When a pair made of a Si-on-N antisite defect and an O interstitial (Si_N–O_i) in beta-silicon nitride (charge 0, spin 1/2, on the N site with 3 Si at a mean 1.74 Å, about C1 symmetry, nucleus: N with 3 Si at 1.72 to 1.75 Å, 3.33 Å from the atom with the most spin) is calculated with r2SCAN on HSE06 geometries (remark: this charge is never the stable one), the quadrupole coupling eQVzz/h of ¹⁴N is -2.24 MHz and the net spin on the atom (in its Voronoi cell) is 0.032 electrons.

We ran r²SCAN on ZnO, layered hexagonal structure, planar layers (constrained) (under no external stress) and found that its lattice constant a is 3.418 Å and its lattice constant c is 4.472 Å.

When a free-standing (001) slab of polar orthorhombic (Pca21) Hf0.5Zr0.5O2 with 6 cation layers (P ∥ c, alternating Hf/Zr planes, 1×2 cell, 3 OH⁻ (+ face) and 3 H⁺ (− face) adsorbed per 53 Å²) is calculated with r2SCAN+rVV10 (remark: not checked against measurements), the mean bond length in cation layer 1 (counted from the polarization's positive face) is 2.100 Å, the mean bond length in cation layer 2 (counted from the polarization's positive face) is 2.138 Å, the mean bond length in cation layer 3 (counted from the polarization's positive face) is 2.138 Å, the mean bond length in cation layer 4 (counted from the polarization's positive face) is 2.139 Å, the mean bond length in cation layer 5 (counted from the polarization's positive face) is 2.137 Å and the mean bond length in cation layer 6 (counted from the polarization's positive face) is 2.100 Å.

We ran RPBE//rev-vdW-DF2 on the reaction SiBrI3* → SiI3* + Br* on Si-terminated TiSi(210) (axes b < c < a) (remark: an adsorbate has partly split; it probably has a faster way to split; no saddle was found on the path) and found that its energy of the proposed path's top above the adsorbed reactant is 0.22 eV.

When gaseous Si(vinyl)Cl3 (name: trichloro(vinyl)silane) is calculated with ωB97X-D3(BJ), the Hirshfeld charge on the Si atom is 0.36 e, the Hirshfeld charge on the vinyl ligand is -0.07 e and the Hirshfeld charge on each Cl atom is -0.10 e.

We ran r2SCAN+rVV10 on CH4 adsorbed on bare θ-TaN(0001), ending in Ta (coverage 1.12 per nm², intact) (remark: this method missed its lab check; the surface is metastable, as it has a lower form) and found that its adsorption energy (negative if bound) is -0.13 eV.

We ran r²SCAN on an O atom (bonded to 1 In and 2 Ga; 3.27 Å from the defect) at an O vacancy holding one H (charge +1; as H on metal; the missing O was bonded to 1 In and 2 Ga; nearest metals Ga at 1.8 Å, In at 2.0 Å, Ga at 2.7 Å, Zn at 3.2 Å and In at 3.3 Å) in amorphous InGaZnO_x (In/Ga/Zn molar ratio 2/1/1) (remark: not checked against measurements; a learned potential made the glass; without the cell's charged background, about 0.2 eV higher per unit of positive charge; with the core hole its sign may differ) and found that its initial-state O 1s binding-energy shift (relative to its element's mean in the defect-free film) is -0.10 eV and its initial-state O 1s binding-energy shift (relative to the same atom without the defect) is 0.00 eV.

We ran transition-state theory on ωB97M-V//r2SCAN+rVV10 on the reaction O-H* + Ru(tmm)(CO)3 → O-Ru(CO)3(tmm·H)* (Ru(tmm)(CO)3 = tricarbonyl(trimethylenemethane)ruthenium) at a full inhibitor layer of trimethoxy(propyl)silane (bound by Si(nPr)(OMe)3 + H* → SiC5H13O2* + CH4O; 2.3 per nm²), less one molecule per cell, on hydroxylated m-ZrO2(-111) with 4.5 bridging OH/nm² (1.33 nm² periodic slab, gas held at 10 Pa) (remark: not checked against measurements; from a constrained structure, not a true saddle; the product can fall back, so it assumes a further step that takes 1 s; the true top may be higher; with estimated vibrations) and found that its log10 of the net rate per site in s⁻¹, ignoring competing reactions (150 °C) is -10.8, its log10 of the net rate per site in s⁻¹, ignoring competing reactions (250 °C) is -10.4 and its log10 of the net rate per site in s⁻¹, ignoring competing reactions (350 °C) is -10.8.

We ran r2SCAN+rVV10 on single Ni atom on freestanding h-BN monolayer with a 21.8° tilt grain boundary of pentagon-heptagon (5-7) pairs containing N-N bonds (landing site for approach from below) (remark: this method missed its lab check) and found that its height above the sheet's mid-plane is -1.77 Å.

We ran r2SCAN+rVV10 on SiH4 on the fluorinated α-Al2O3 (0001) face with 5.1 on-top F and 5.1 bridging F per square nanometre (undissociated, 0.73 molecules/nm²) and found that its shortest nonbonded distance from adsorbate H to surface Al is 2.72 Å and its largest change in Si-H bond length on adsorption is 0.014 Å.

When the reaction O-H* + HfCp(NMe2)3 → O-Hf(C5H5)(NMe2)2* + HNMe2 (with further changes of bonds; HfCp(NMe2)3 = (cyclopentadienyl)tris(dimethylamido)hafnium) on O-terminated TiN(111) with 1 ML O on the sites of the next N layer and H on 1/3 of the O atoms (0.93 nm² periodic slab, gas held at 10 Pa) is calculated with transition-state theory on r2SCAN+rVV10 (remark: this method missed its lab check on sticking probabilities; an upper limit; no saddle was found), the log10 of the reaction probability per collision (250 °C) is 0.0.

We ran transition-state theory on ωB97M-V//PBE0-D3(BJ) on the gas-phase reaction TiCp(OMe)3 → TiCpH(OMe)2 + HCHO (remark: not checked against measurements) and found that its log10 of the high-pressure rate constant in s⁻¹ (200 °C) is -12.8, its log10 of the high-pressure rate constant in s⁻¹ (300 °C) is -8.3 and its log10 of the high-pressure rate constant in s⁻¹ (400 °C) is -5.2.